DFT results

crystal; space group; system; method; remark; result
beta-silicon nitride; -; Ta_Si, total magnetization (μB): 0 for q = -1, 1 for q = -2; HISS; "the spin is unsure; this method missed its lab check"; "(-/2-) defect level above the top of the valence band 5.69 eV; (-/2-) defect level below the bottom of the conduction band 0.94 eV"
monoclinic ZrO2; P21/c; interstitial Pd; G₀W₀@r2SCAN + r2SCAN relaxation energies; "a lower state may be missing; less sure for a partly filled d or f shell; the host's gap may be too narrow; not converged with the cell's size; not checked against measurements"; (2+/0) defect level above the top of the valence band 2.98 eV